First-principles data

According to r²SCAN, selenium incorporated on the tellurium sublattice (SeTe) in Bi<sub>3</sub>Pt<sub>2</sub>Te (P-3, No. 147) (1 in 6) has a lattice parameter a of 8.095 Å, a c-axis lattice parameter of 5.674 Å, an average nearest-neighbor distance at the 3-coordinate dopant site of 2.522 Å and a ΔV/V (per-atom volumes) of -0.788 %.

At the r²SCAN level, Sn substituting for Al in V3Al (Pm-3n) (1 in 8) shows a lattice parameter a of 4.804 Å, an average nearest-neighbor distance at the 12-coordinate dopant site of 2.781 Å and a ΔV/V (per-atom volumes) of 1.395 %.

According to r²SCAN, Zr substituting for Ti (10-fold site) in Ti3Bi (C2/c) (1 in 24) has a lattice parameter a of 12.02 Å, a length of lattice vector b of 10.76 Å, a c-axis lattice parameter of 5.335 Å, an average nearest-neighbor distance at the 10-coordinate dopant site of 2.797 Å and a ΔV/V (per-atom volumes) of 0.700 %.

At the r²SCAN level, oxygen incorporated on the nitrogen sublattice (ON) in CNTa<sub>2</sub> (Cmc2<sub>1</sub>, No. 36) (1 in 8) shows a lattice parameter a of 5.749 Å, a length of lattice vector b of 5.968 Å, a c-axis lattice parameter of 5.178 Å, an average nearest-neighbor distance at the 6-coordinate dopant site of 2.279 Å and a ΔV/V (per-atom volumes) of 0.076 %.

At the r²SCAN level, iridium incorporated on the ruthenium sublattice (IrRu) in Ba<sub>2</sub>LaO<sub>6</sub>Ru (P-1, No. 2) (1 in 4) (remark: not the ground state) shows a lattice parameter a of 6.031 Å, a length of lattice vector b of 6.036 Å, a c-axis lattice parameter of 6.066 Å, an average nearest-neighbor distance at the 6-coordinate dopant site of 1.967 Å and a ΔV/V (per-atom volumes) of 0.156 %.

According to r²SCAN, Ga<sub>4</sub>PSb<sub>3</sub> (R3m, No. 160) has a lattice parameter a of 4.224 Å and a c-axis lattice parameter of 41.38 Å.

At the r²SCAN level, N substituting for O in Sc3ZnO (P63/m) (1 in 6) shows a lattice parameter a of 6.136 Å, a c-axis lattice parameter of 5.162 Å, an average nearest-neighbor distance at the 6-coordinate dopant site of 2.176 Å and a ΔV/V (per-atom volumes) of 0.645 %.

According to r²SCAN, Ca substituting for Sr in SrB6 (Pm-3m) (1 in 8) has a lattice parameter a of 4.184 Å, an average nearest-neighbor distance at the 24-coordinate dopant site of 3.072 Å and a ΔV/V (per-atom volumes) of -0.459 %.

At the r²SCAN level, AlNb<sub>2</sub>Ta (P4/mmm, No. 123) shows a lattice parameter a of 3.394 Å and a c-axis lattice parameter of 6.051 Å.

According to r²SCAN, K2BaMgP2O8 (P-3m1) has a lattice parameter a of 5.425 Å and a c-axis lattice parameter of 7.220 Å.

According to r²SCAN, Fe<sub>13</sub>Ga<sub>9</sub> (C2/m, No. 12) has a lattice parameter a of 9.973 Å, a length of lattice vector b of 8.133 Å and a c-axis lattice parameter of 8.603 Å.

At the r²SCAN+rVV10 level, cadmium incorporated on the tin sublattice (CdSn) in 2H-tin(IV) sulfide (1 in 9) shows a lattice parameter a of 3.678 Å, a c-axis lattice parameter of 5.741 Å, an average nearest-neighbor distance at the 6-coordinate dopant site of 2.639 Å and a ΔV/V (per-atom volumes) of -2.841 %.

According to HSE06, antimony incorporated on the indium sublattice (SbIn) in silver indium ditelluride (I-42d, No. 122) (1 in 10) has a lattice parameter a of 6.545 Å, a c-axis lattice parameter of 12.91 Å, an average nearest-neighbor distance at the 4-coordinate dopant site of 2.967 Å and a ΔV/V (per-atom volumes) of 0.995 %.

At the r²SCAN level, calcium incorporated on the molybdenum sublattice (CaMo) in wolframite-type nickel(II) molybdate (1 in 4) (remark: not the ground state) shows a lattice parameter a of 4.509 Å, a length of lattice vector b of 5.451 Å, a c-axis lattice parameter of 5.108 Å, an average nearest-neighbor distance at the 6-coordinate dopant site of 2.265 Å and a ΔV/V (per-atom volumes) of -0.416 %.

At the r²SCAN level, La<sub>3</sub>Ni<sub>7</sub>Pd<sub>2</sub> (C2/m, No. 12) shows a lattice parameter a of 8.828 Å, a length of lattice vector b of 5.095 Å and a c-axis lattice parameter of 8.995 Å.

At the HSE06 level, Al4P3As (P3m1) shows a lattice parameter a of 3.897 Å, a c-axis lattice parameter of 12.80 Å, a ρ of 2.720 g/cm³, an average nearest-neighbor distance of 2.383 Å and a minimum nearest-neighbour distance of 2.375 Å.

According to r²SCAN, nickel incorporated on the iridium sublattice (NiIr) (site 2 of 2) in Ir<sub>2</sub>P<sub>2</sub>Sr (P3<sub>2</sub>, No. 145) (1 in 18) has a lattice parameter a of 6.717 Å, a c-axis lattice parameter of 7.099 Å, an average nearest-neighbor distance at the 4-coordinate dopant site of 2.235 Å and a ΔV/V (per-atom volumes) of -0.446 %.

According to r²SCAN, gold incorporated on the ruthenium sublattice (AuRu) in CoIrRu (I4mm, No. 107) (1 in 9) has a lattice parameter a of 2.684 Å, a c-axis lattice parameter of 10.90 Å, an average nearest-neighbor distance at the 12-coordinate dopant site of 2.711 Å and a ΔV/V (per-atom volumes) of 1.332 %.

According to r²SCAN, BiO<sub>4</sub>Y (P2/c, No. 13) has a lattice parameter a of 5.253 Å, a length of lattice vector b of 5.510 Å, a c-axis lattice parameter of 5.468 Å, a ρ of 7.617 g/cm³, an average nearest-neighbor distance of 2.091 Å and a β (conventional cell) of 94.48 degrees.

According to r²SCAN, phosphorus incorporated on the sulfur sublattice (PS) (site 6 of 8) in Cd<sub>2</sub>Mg<sub>3</sub>S<sub>8</sub>Zn<sub>3</sub> (Pm, No. 6) (1 in 16) has a lattice parameter a of 6.869 Å, a length of lattice vector b of 3.950 Å, a c-axis lattice parameter of 13.09 Å, an average nearest-neighbor distance at the 4-coordinate dopant site of 2.410 Å and a ΔV/V (per-atom volumes) of 0.236 %.

At the r²SCAN+D3(BJ) level, antimony incorporated on the sulfur sublattice (SbS) in 1T-platinum(IV) sulfide (1 in 18) shows a lattice parameter a of 3.579 Å and an average nearest-neighbor distance at the 3-coordinate dopant site of 2.639 Å.

According to r²SCAN, Mo<sub>6</sub>NbTaTi (Fmm2, No. 42) has a lattice parameter a of 4.576 Å, a length of lattice vector b of 13.33 Å and a c-axis lattice parameter of 9.518 Å.

According to PBEsol, BiLuO<sub>3</sub> (Cc, No. 9) has a lattice parameter a of 10.16 Å, a length of lattice vector b of 6.026 Å and a c-axis lattice parameter of 10.40 Å.

According to PBEsol, Co<sub>3</sub>Ni (Pmmn, No. 59) has a lattice parameter a of 3.968 Å, a length of lattice vector b of 4.919 Å, a c-axis lattice parameter of 4.252 Å, a ρ of 9.425 g/cm³, an average nearest-neighbor distance of 2.434 Å and a minimum nearest-neighbour distance of 2.432 Å.

At the HSE06 level, FSe<sub>2</sub>SrY (P4/nmm, No. 129) shows a lattice parameter a of 4.101 Å, a c-axis lattice parameter of 14.47 Å, a ρ of 4.825 g/cm³, an average nearest-neighbor distance of 2.621 Å and a minimum nearest-neighbour distance of 2.490 Å.

At the r²SCAN+D3(BJ) level, bismuth incorporated on the titanium sublattice (BiTi) (3-fold site) in Mo<sub>2</sub>S<sub>7</sub>TeTi<sub>2</sub> (P3m1, No. 156) (1 in 8) shows a lattice parameter a of 3.279 Å, a c-axis lattice parameter of 25.28 Å, an average nearest-neighbor distance at the 3-coordinate dopant site of 2.540 Å and a ΔV/V (per-atom volumes) of 2.025 %.

At the r²SCAN level, calcium incorporated on the magnesium sublattice (CaMg) in MgMoRh<sub>2</sub> (P4/mmm, No. 123) (1 in 8) shows a lattice parameter a of 2.874 Å, a c-axis lattice parameter of 7.245 Å, an average nearest-neighbor distance at the 12-coordinate dopant site of 2.845 Å and a ΔV/V (per-atom volumes) of 1.975 %.

At the r²SCAN level, Nb<sub>2</sub>Ru<sub>3</sub>Sn<sub>2</sub> (R3m, No. 160) shows a lattice parameter a of 4.443 Å and a c-axis lattice parameter of 21.56 Å.

According to r²SCAN, potassium incorporated on the strontium sublattice (KSr) (site 2 of 2) in alpha-strontium metasilicate (C2/c, No. 15) (1 in 6) has a lattice parameter a of 12.39 Å, a length of lattice vector b of 7.249 Å, a c-axis lattice parameter of 10.95 Å, an average nearest-neighbor distance at the 8-coordinate dopant site of 2.782 Å and a ΔV/V (per-atom volumes) of 2.388 %.

According to PBEsol, arsenic incorporated on the tellurium sublattice (AsTe) (next to 4 Pb and 2 Sn) in Pb<sub>3</sub>Se<sub>2</sub>SnTe<sub>2</sub> (P1, No. 1) (1 in 8) has a lattice parameter a of 4.369 Å, a length of lattice vector b of 7.584 Å, a c-axis lattice parameter of 7.619 Å, an average nearest-neighbor distance at the 6-coordinate dopant site of 2.957 Å and a ΔV/V (per-atom volumes) of -1.909 %.

At the r²SCAN level, lanthanum incorporated on the barium sublattice (LaBa) (14-fold site) in Al<sub>3</sub>Ba<sub>3</sub>Ga<sub>2</sub> (P6<sub>3</sub>/mmc, No. 194) (1 in 12) shows a lattice parameter a of 5.884 Å, a c-axis lattice parameter of 14.77 Å, an average nearest-neighbor distance at the 14-coordinate dopant site of 3.538 Å and a ΔV/V (per-atom volumes) of -1.782 %.

According to r²SCAN, cadmium incorporated on the zinc sublattice (CdZn) (site 1 of 2) in HgS<sub>4</sub>Zn<sub>3</sub> (Pmn2<sub>1</sub>, No. 31) (1 in 12) has a lattice parameter a of 7.813 Å, a length of lattice vector b of 6.793 Å, a c-axis lattice parameter of 6.436 Å, an average nearest-neighbor distance at the 4-coordinate dopant site of 2.510 Å and a ΔV/V (per-atom volumes) of 1.697 %.